Computed values

With HSE, we obtain for neutral antisite molybdenum on the silicon sublattice (next to 4 Mo, 2 Si and 4 Ta) in Ta2WMo2Si3 [C2/c] (32-atom simulation cell, with respect to the elemental phases) (remark: doubtful: it includes the strain energy of another functional's geometry) a ΔE_f of 3.18 eV. With GGA-PBEsol, we obtain for a neutral oxygen vacancy (site 3 of 5) in SrPb3Ti4O12 [Amm2] (40-atom simulation cell, with respect to the elemental phases) a ΔE_f of 5.14 eV. With PBEsol+SOC, we obtain for neutral antisite bismuth on the copper sublattice in CuSnBi [F-43m] (24-atom simulation cell, with respect to the elemental phases) (remark: doubtful: it includes the strain energy of another functional's geometry) a ΔE_f of 1.17 eV. Calculations on a neutral S vacancy (site 5 of 5) in Sn2Pt2S7Te [Cm] (24-atom cell, from the pure elements) with DFT-LDA (remark: doubtful: it includes the strain energy of another functional's geometry) yield a ΔE_f of 2.30 eV. With SevenNet-l3i5 (machine-learned potential), we obtain for a neutral magnesium vacancy in Mg3Y3IrPt2 [P31m] (27-atom simulation cell, with respect to the elemental phases) a ΔE_f of 1.33 eV. Calculations on a neutral indium vacancy (site 1 of 2) in AgIn [P6/mmm] (36-atom supercell, In-rich conditions) with GGA-PBEsol yield a ΔE_f of 0.79 eV. Calculations on a neutral Pt vacancy in NbPtCu [P-6m2] (36-atom cell, from the pure elements) with r2SCAN+SOC (remark: doubtful) yield a ΔE_f of 2.14 eV. Calculations on a neutral calcium vacancy in CaY2AlO [P4/mmm] (30-atom simulation cell, with respect to the elemental phases) with optPBE-vdW (remark: doubtful: it includes the strain energy of another functional's geometry) yield a ΔE_f of 0.70 eV.